When Zn3Hg3SeTe5 (#25) is calculated with r2SCAN+D4, the V/N is 30 Å3/atom.

We ran hybrid DFT (HSE06) on Pb2SnS2Te (#164) ([0001] axis strained uniaxially by +2.4%) and found that its computed smallest direct gap is 0.593 eV, its E_strain is 2.030 meV per atom and its uniaxial stress (tension positive) is 1.246 GPa.